* Cu2BeGeO4 (I-4): DFT (PBEsol) (remark: without LO-TO splitting) top zone-centre optical mode 723 cm^-1
* LuFeSi (I4/mmm): r2SCAN meta-GGA (remark: doubtful: it relaxed to a cell whose proportions differ from the given one's by over 8%; without LO-TO splitting) top zone-centre optical mode 356 cm^-1
* CdBaPF (P4/nmm): DFT (PBEsol) (remark: without LO-TO splitting) top zone-centre optical mode 291 cm^-1
* ZnCd3Mg2O6 (P2/m): SevenNet-l3i5 (machine-learned potential) (remark: without LO-TO splitting) top zone-centre optical mode 534 cm^-1
* B2PAs (P3m1), +2.4% biaxial strain parallel to (0001): DFT (PBEsol) (remark: without LO-TO splitting) top zone-centre optical mode 746 cm^-1
* PdTa (Pm-3m): HISS (remark: without LO-TO splitting) top zone-centre optical mode 96 cm^-1
* ordered In0.5Al0.5As (P3m1): HSE06 hybrid DFT (remark: without LO-TO splitting) top zone-centre optical mode 352 cm^-1
* TlVN2 (Fd-3m): r2SCAN meta-GGA (remark: without LO-TO splitting) top zone-centre optical mode 1084 cm^-1
* BiAg3Rb2KSb (R3m): optB88-vdW (remark: without LO-TO splitting) top zone-centre optical mode 188 cm^-1
* NbTlAg2O4 (I-42m): DFT (PBEsol) (remark: without LO-TO splitting) top zone-centre optical mode 765 cm^-1
* Fe6CoW (Fmmm): EAM (force field) (remark: doubtful: it relaxed to a cell whose proportions differ from the given one's by over 8%; without LO-TO splitting) top zone-centre optical mode 288 cm^-1
* MnGe2SSe2 (Imm2): MACE-MPA-0 (machine-learned potential) (remark: without LO-TO splitting) top zone-centre optical mode 198 cm^-1
* FeSi2C6P6 (P-31m): r2SCAN+rVV10 (remark: without LO-TO splitting) top zone-centre optical mode 1273 cm^-1
* C34H20F4O2 (P-1), under 1.5 GPa: r2SCAN+D3(BJ) (remark: without LO-TO splitting) top zone-centre optical mode 3251 cm^-1
* Rh2SrSe6 (P-31m): HSE06 hybrid DFT (remark: without LO-TO splitting) top zone-centre optical mode 212 cm^-1
* ScY6BN8 (P2/m): MACE-MPA-0 (machine-learned potential) (remark: without LO-TO splitting) top zone-centre optical mode 599 cm^-1
* Ga4Li3NiCa2 (P-4m2): DFT (PBEsol) (remark: without LO-TO splitting) top zone-centre optical mode 471 cm^-1
* Li2Mg2Ca3P4 (P-3m1): DFT (PBEsol) (remark: without LO-TO splitting) top zone-centre optical mode 473 cm^-1
* Ta2AlLuN4O2 (Fmm2): MACE-MPA-0+D3(BJ) (machine-learned potential) (remark: without LO-TO splitting) top zone-centre optical mode 948 cm^-1
* PbCd2 (Fm-3m), cell parameters taken from Mg2Pb: vdW-DF-cx (remark: without LO-TO splitting) top zone-centre optical mode 107 cm^-1
* GaAlS3 (Cmc21): PET-OMAD-S+D3(BJ) (machine-learned potential) (remark: without LO-TO splitting) top zone-centre optical mode 428 cm^-1
* SnBeCdMgS4 (I-4): PET-OMat-S (machine-learned potential) (remark: without LO-TO splitting) top zone-centre optical mode 469 cm^-1
* BiTh (R-3m), ε_[0001] = -2%, uniaxial: DFT (PBEsol) (remark: without LO-TO splitting) top zone-centre optical mode 143 cm^-1
* Ir2PtSi2 (P-3m1): r2SCAN meta-GGA (remark: without LO-TO splitting) top zone-centre optical mode 377 cm^-1
* SnCoSm (P4/nmm): PET-OMat-S (machine-learned potential) (remark: without LO-TO splitting) top zone-centre optical mode 192 cm^-1
* AgRb4H5 (R-3m): SevenNet-0 (machine-learned potential) (remark: without LO-TO splitting) top zone-centre optical mode 704 cm^-1
* SnZr2Se6 (P-31m): rev-vdW-DF2 (remark: without LO-TO splitting) top zone-centre optical mode 238 cm^-1
* Pd2CaSiP (I4mm): PET-OMat-S (machine-learned potential) (remark: without LO-TO splitting) top zone-centre optical mode 400 cm^-1
* TlHF2 (P63/mmc): Hartree-Fock (remark: without LO-TO splitting) top zone-centre optical mode 1404 cm^-1
* PdNb2Ta8 (C2/m): SevenNet-0 (machine-learned potential) (remark: without LO-TO splitting) top zone-centre optical mode 141 cm^-1
* AlIr4Ti5 (P4/mmm): DFT (PBEsol) (remark: without LO-TO splitting) top zone-centre optical mode 334 cm^-1
* ZrHfSiO6 (P3m1): MACE-MPA-0 (machine-learned potential) (remark: without LO-TO splitting) top zone-centre optical mode 794 cm^-1